Simulation summary

We ran DFT (r2SCAN) on interstitial H near the interface of amorphous HfO2 on amorphous In3GaZn2O8 (0.6 Å into the amorphous HfO2 from interface 1, bonded to 1 O at charge +1, bonded to 2 Hf + 1 Zn at charge -1) (remark: one site in one model; a metastable level in HSE06; the same calculation in HSE06 missed its lab check) and found that its ε(0/-1) − E_VBM, a-In3GaZn2O8 is 0.59 eV.